First-principles data

Calculations on the reaction Rh(cod)(Cp)* + H* → Rh(cod)* + CpH* on Rh(100) (cod: 1,5-cyclooctadiene) with r2SCAN+rVV10//rev-vdW-DF2 (remark: the same calculation in rev-vdW-DF2 missed its lab check; the path may rise further; only an estimate, as no saddle converged) yield an activation barrier with respect to the separately adsorbed reactants of 0.17 eV.
Calculations on the reaction Ir(cod)(Cp)* + O* → Ir(cyclo[CCHCHCHCH])(cod)* + OH* on Ir(211) (cod: 1,5-cyclooctadiene) with RPBE//rev-vdW-DF2 (remark: an adsorbate's ring lies on the surface, and has nearly left its metal; the barrier may be far too high, as the path may not begin at the reactant's lowest pose) yield an activation barrier with respect to the separately adsorbed reactants of 1.79 eV.
Calculations on the conversion of surface-bound MoF<sub>6</sub> and BH<sub>2</sub> into surface-bound MoF<sub>5</sub> and BH<sub>2</sub>F on Mo(111) with RPBE//rev-vdW-DF2 (remark: the path may rise further; only an estimate, as no saddle converged) yield an activation barrier with respect to the separately adsorbed reactants of 0.72 eV.
With optB88-vdW//rev-vdW-DF2, we obtain for the reaction HF* + O* → OH* + F* on Al/Cu-terminated η2-CuAl(001) (axes b < c < a) (remark: the same calculation in rev-vdW-DF2 missed its lab check) an activation barrier with respect to the separately adsorbed reactants of 0.06 eV.
With optB88-vdW//rev-vdW-DF2, we obtain for the reaction MoH2Cp2* + H* → MoH2(Cp)* + CpH* on Mo/Si-terminated tetragonal MoSi2(110) (remark: the same calculation in rev-vdW-DF2 missed its lab check; only an estimate, as no saddle converged) an activation barrier with respect to the separately adsorbed reactants of 0.93 eV.
Calculations on the elementary step NiCl* + H* → Ni* + HCl* on Ni<sub>2</sub>Al<sub>3</sub>(10-11) with Al termination with RPBE//rev-vdW-DF2 (remark: the path's real top is probably higher; only an estimate, as no saddle converged; the top lies below the separated reactants or products) yield an activation barrier with respect to the separately adsorbed reactants of 2.20 eV.
With r2SCAN+rVV10//rev-vdW-DF2, we obtain for the elementary step H<sub>2</sub>* + O* → OH* + H* on Mo<sub>5</sub>Si<sub>3</sub>(110) with Si termination (remark: the same calculation in rev-vdW-DF2 missed its lab check; DFT didn't follow the whole path) an activation barrier with respect to the separately adsorbed reactants of 0.84 eV.
Calculations on the reaction Ru(tmm)(CO)3* + O* → Ru(tmm)(CO)2* + CO2* on Ru(10-15) precovered with 8.9 O per nm² (1.69 nm² cell, tmm: trimethylenemethane) with optB88-vdW//rev-vdW-DF2 (remark: the same calculation in rev-vdW-DF2 missed its lab check on clean surfaces' barriers; the layer rearranges into a higher form than its reference, and a lower one may exist; an adsorbed state may be short-lived; the layer rearranges into a lower form than its reference; the layer has a lower arrangement that the search missed; the barrier may be far too high, as the path may not begin at the reactant's lowest pose; the search may have missed a lower arrangement of the layer; the barrier may be too low, as DFT didn't follow the whole path; DFT didn't follow the whole path) yield an activation barrier with respect to the separately adsorbed reactants of 1.61 eV.
With rev-vdW-DF2, we obtain for the reaction W(C2H5)Cl4* + H* → WCl4* + C2H6* on W(110) (remark: this method missed its lab check; only an estimate, as no saddle converged) an activation barrier with respect to the separately adsorbed reactants of 1.43 eV.
Calculations on the reaction Me-amd* + O* → CH3NC(CH3)NCH2* + OH* on Co(0001) (Me-amd: N,N'-dimethylacetamidinate) with optB88-vdW//rev-vdW-DF2 (remark: the same calculation in rev-vdW-DF2 missed its lab check) yield an activation barrier with respect to the separately adsorbed reactants of 1.32 eV.
With RPBE//rev-vdW-DF2, we obtain for the elementary step Al(CH3)2Cl* + RuF5* → Al(CH3)2ClF* + RuF4* on Al/Ru-terminated RuAl(110) (remark: the path may rise further; only an estimate, as no saddle converged; further bonds break past the saddle) an activation barrier with respect to the separately adsorbed reactants of 0.19 eV.